Simulation summary

Crystal; Space group; System; Functional; Remark; Result
AuSbO2; R-3m; -; MS0; -; enthalpy of formation 0.0 eV/atom
TiNiAl4; #22; -; HSE06; -; average DOS within approximately ±0.2 eV of the Fermi level 0.423 states/eV per atom
KAgC2N2; #166; -3% uniaxial strain along [1-100], other dimensions held; HSE06; -; calculated direct gap Eg,dir 4.670 eV
PbMgYTaO6; #216; -; PBEsol; doubtful; directional harmonic mean hole mass ⟨1/mh*⟩⁻¹ 1.320 m_0
Co7Ni; #225; -; SevenNet-0 (machine-learned potential); -; "VRH shear modulus G 56.90 GPa; Young's modulus E in the Hill approximation 151.5 GPa; single-crystal elastic constant C11 197.0 GPa; single-crystal elastic constant C12 126.6 GPa; single-crystal elastic constant C44 78.53 GPa; Poisson's ratio (Voigt–Reuss–Hill average) 0.332"
MgIn2Se2Te2; #5; -2.4% biaxial strain in the (001) plane; HSE06; -; "unit-cell edge length a 8.369 angstrom; length of lattice vector b 11.73 angstrom; unit-cell edge length c 6.119 angstrom; density 4.998 g/cc; mean nearest-neighbor separation 2.638 angstrom; smallest first-neighbour distance of selenium 2.575 angstrom"
HfTa3Nb2Ru6; P4mm; -; PBEsol; -; bulk elastic modulus 247 GPa
HfZrMo4O16; #5; at 5 GPa; B3PW91; -; calculated E_gap 4.7 eV
NiAg6; #166; on the lattice of PdAg6; OFR2; -; average DOS within approximately ±0.2 eV of the Fermi level 0.388 states/eV per atom
La3Y2LuO9; #156; -0.75% biaxial strain in the (10-10) plane; SG4; doubtful; directional harmonic mean hole mass ⟨1/mh*⟩⁻¹ 4.169 m_0
Pb3Be3S2Se4; Cm; -0.75% uniaxial strain along [010]; r2SCAN; -; mean atomic volume 25 Å³ per atom
Si2Te3; #162; -; rev-vdW-DF2; -; average DOS within approximately ±0.2 eV of the Fermi level 0.356 states/eV per atom
CrTi3P4; #10; -; PET-OMat-S (machine-learned potential); "not the ground state; without LO-TO splitting"; highest-frequency Γ mode without LO–TO splitting 366 1/cm
Ti3Ni2Al; P4/mmm; -; r2SCAN; -; "single-crystal elastic constant C33 203.7 GPa; single-crystal elastic constant C44 57.50 GPa; Poisson's ratio (Voigt–Reuss–Hill average) 0.350; longitudinal acoustic velocity (polycrystalline average) 6.104 km s⁻¹; transverse acoustic velocity vT in polycrystalline form 2.934 km s⁻¹; elastic Debye temperature θD 404.6 K"
PbHgSSe; #166; -; PET-MAD-S 1.6 (machine-learned potential); without LO-TO splitting; highest-frequency Γ mode without LO–TO splitting 200 1/cm
Ca5Pt2Sn; #140; on the lattice of Sr5Pt2Sn; r2SCAN; -; bulk elastic modulus 18 GPa